Simulation summary

Q: What does rev-vdW-DF2 give for the reaction Cu(cyclo[CCH2CH2CHCHCH2CH2CH])(hfac)* → Cu(hfac)* + cyclo[CCH2CH2CHCHCH2CH2CH]* on Al-terminated θ-CuAl2(001) (hfac: hexafluoroacetylacetonate) (remark: the saddle has no imaginary mode on a rigid slab)?
A: The transition-state Cu–C bond length for the bond being broken is 2.50 angstrom, the total net Bader charge of the adsorbed species in the TS geometry is -3.53 e and the ΔZPE‡ (forward) is -0.03 eV.